Calculated properties

According to r²SCAN, Zn at the Σ17 (530)[001] symmetric tilt boundary in bcc Mo (one solute atom per 0.87 nm²) (remark: this method missed its lab check) has an E_seg,min (from a bulk Mo substitutional site, negative if bound) of -0.55 eV.